Formula & Space group & Functional & Result \\
\hline
YAsO$_{3}$ & P$\bar{1}$, no. 2 & r2SCAN+rVV10 & formation energy -2.67 eV/atom \\
LuOBr & P4/nmm, no. 129 & HSE06 & computed band gap 5.50 eV \\